Calculated properties

With PBEsol, we obtain for CoNi2Al3 (space group Cmmm) an average volume per atom of 11.6 Å³ per atom.

Calculations on Cd3ZnSe2Te2 (space group P3m1, no. 156) with PBE yield an average volume per atom of 31.3 Å³ per atom.